Simulation summary

## PtSr₂H₄ [I4/mmm], temperature: 600, bands: hse06, carriers: electrons, doping: 20
AMSET (r²SCAN's bands fitted to HSE06's, with spin-orbit coupling) results
share of polar phonons in the pure crystal's scattering of electrons at 600 K: 95 %
Seebeck coefficient with 10²⁰ electrons per cm³ at 600 K by AMSET: -298 μV/K